{"compound": "In₃Se₂", "space_group": "R3̄m", "system": "(0001) slab", "method": "r2SCAN+rVV10", "electron work function [eV]": 5.3}
{"compound": "In₂Ga", "space_group": "I4/mcm", "system": "(112) slab", "method": "r2SCAN+rVV10", "electron work function [eV]": 4.0}
{"compound": "Sc₃AgS", "space_group": "Pnma", "system": "(101) slab", "method": "r²SCAN", "electron work function [eV]": 3.3}
{"compound": "Nb₅Si₄", "space_group": "P4₁2₁2", "system": "(210) slab", "method": "r²SCAN", "electron work function [eV]": 4.2}
{"compound": "Y₂S", "space_group": "P4/nmm", "system": "(110) slab", "method": "r²SCAN", "electron work function [eV]": 2.9}
{"compound": "CrRh₃", "space_group": "Pm3̄m", "system": "(111) slab", "method": "r²SCAN", "electron work function [eV]": 4.8}
{"compound": "Lu₃Fe₇Co₂", "space_group": "R3̄m", "system": "(011̄8) slab", "method": "r²SCAN", "electron work function [eV]": 3.8}
{"compound": "La₃Ta₂N₆", "space_group": "I4/mmm", "system": "(001) slab", "method": "r²SCAN", "electron work function [eV]": 1.8}
{"compound": "V₄Zn₅", "space_group": "I4/mmm", "system": "(310) slab", "method": "r²SCAN", "electron work function [eV]": 3.7}
{"compound": "CaYCu₃", "space_group": "Cmcm", "system": "(010) slab", "method": "r²SCAN", "electron work function [eV]": 2.8}
{"compound": "Hf₃MoZn₂", "space_group": "P3̄m1", "system": "(011̄1) slab", "method": "r²SCAN", "electron work function [eV]": 3.8}
{"compound": "MnCo3Ge2", "space_group": "P-3m1", "system": "(10-13) surface", "method": "r²SCAN", "electron work function [eV]": 4.6}
{"compound": "IrSb", "space_group": "P6₃/mmc", "system": "(101̄0) slab", "method": "GGA-PBEsol", "electron work function [eV]": 4.8}
{"compound": "Ho2FeAl3", "space_group": "R-3m", "system": "(11-23) surface", "method": "r2SCAN+rVV10", "electron work function [eV]": 3.7}
{"compound": "SrZn₅", "space_group": "P6/mmm", "system": "(213̄1) slab", "method": "r²SCAN", "electron work function [eV]": 3.6}
{"compound": "Cu₂Al", "space_group": "P6₃/mmc", "system": "(101̄2) slab", "method": "r²SCAN", "electron work function [eV]": 4.7}
{"compound": "HoMn₂", "space_group": "P6₃/mmc", "system": "(101̄2) slab", "method": "r²SCAN", "electron work function [eV]": 3.3}
{"compound": "Ta₄CN", "space_group": "C2/m", "system": "(401̄) slab", "method": "r²SCAN", "electron work function [eV]": 3.8}
{"compound": "BaCdBi₂", "space_group": "I4/mmm", "system": "(118) slab", "method": "r²SCAN", "electron work function [eV]": 3.4}
{"compound": "Ni₅B₃", "space_group": "I4/mcm", "system": "(101) slab, non-spin-polarized", "method": "r²SCAN", "electron work function [eV]": 5.1}
{"compound": "Hf₄CN", "space_group": "P3̄m1", "system": "(011̄2) slab", "method": "r²SCAN", "electron work function [eV]": 3.7}
{"compound": "Fe₅Co", "space_group": "Cmmm", "system": "(131) slab", "method": "r²SCAN", "electron work function [eV]": 4.9}
{"compound": "Th₂Hg", "space_group": "I4/mcm", "system": "(211) slab", "method": "r2SCAN+rVV10", "electron work function [eV]": 3.6}
{"compound": "RuCu2Al7", "space_group": "P4/mnc", "system": "(113) surface", "method": "r²SCAN", "electron work function [eV]": 4.4}